According to r²SCAN, monoclinic Sc-Mn-Fe-Co compound Sc$_2$MnFe$_2$Co (C2/m, No. 12) has a net spin moment of 1.21 μ_B/atom.
At the r2SCAN+rVV10 level, triclinic strontium lanthanum lutetium oxide (Sr$_2$La$_2$Lu$_4$O$_{11}$) (P1, No. 1) shows a ρ of 7.51 g/cc and a cohesive energy of the solid of 6.87 eV atom⁻¹.